DFT results

Formula	Space group	Method	m$_e$* [mₑ]
C$_{30}$H$_{24}$MnN$_4$O$_8$	P-1, no. 2	r2SCAN+rVV10	5.70
K$_3$LuSi$_2$O$_7$	P6$_3$/mmc, no. 194	DFT-r2SCAN	0.61
SrV$_{13}$O$_{18}$	P1, no. 1	r2SCAN+U	15.00
ordered Cs$_{0.25}$Rb$_{0.5}$K$_{0.25}$I	P2/m, no. 10	r2SCAN+rVV10	0.35